{"formula": "rhombohedral Cd₃HgZn₄Se₈", "sg": "#160", "xc": "PET-OMat-S (machine-learned potential)", "C44 [GPa]": 17.69, "Hill-averaged Poisson ratio": 0.319, "polycrystalline longitudinal sound velocity [km s⁻¹]": 3.666, "shear sound speed (polycrystalline) [km s⁻¹]": 1.891, "θD from elastic constants [K]": 210.6}
{"formula": "tetragonal Ta₂WAl", "sg": "#123", "xc": "SCAN", "DOS near EF (about ±0.2 eV) [states/eV per atom]": 0.516, "average electron speed at the Fermi level [10⁵ m/s]": 3.941}
{"formula": "Ti3Sn", "sg": "Cmcm", "xc": "optPBE-vdW", "DOS near EF (about ±0.2 eV) [states/eV per atom]": 0.980}
{"formula": "orthorhombic HfZr₂TiN₂", "sg": "#38", "xc": "SCAN", "DOS near EF (about ±0.2 eV) [states/eV per atom]": 0.466}
{"formula": "CoPtZnO4", "sg": "Imma", "xc": "PET-OMat-S (machine-learned potential)", "volume per atom [Å^3/atom]": 11.5}
{"formula": "HfZr3O8", "sg": "C2/m", "xc": "revTPSS", "remark": "doubtful", "CBM effective mass [m0]": 0.79}
{"formula": "RbNaTa2O6", "sg": "Amm2", "xc": "DFT-PBEsol", "remark": "doubtful", "hole effective mass (harmonic mean over directions) [m0]": 1.516}
{"formula": "tetragonal RbGeO", "sg": "#139", "xc": "DFT-PBEsol", "formation energy from the elements [eV/atom]": -0.88}